Simulation summary

LAK on r²SCAN geometries run on MgZnO2 (Pmc21) with Nb on 3.12% of the Zn sites (6.6×10²⁰ cm⁻³), ordered alloy, periodic array of neutral dopants, at the undoped r2SCAN lattice, no spin-orbit coupling (remark: not checked against measurements) finished: Fermi level above the conduction band edge = 0.723 eV